interfacial Ge at the coincidence boundary between Ru(0001) and α-Al2O3(0001) terminated by Al, energetically preferred site, 0.76 nm² of interface per solute atom, 3:1 surface cells matched at 30°, mismatch strain of -1.6% and -1.6% taken up by Al2O3 by DFT-r2SCAN (remark: an idealized interface, with no sites tried inside the Al2O3) -> shortest Ge-Ru distance from the solute 2.55 Å, shortest Ge-O distance from the solute 2.58 Å, shortest Ge-Al distance from the solute 2.66 Å, Voronoi volume of the Ge solute 13.8 Å³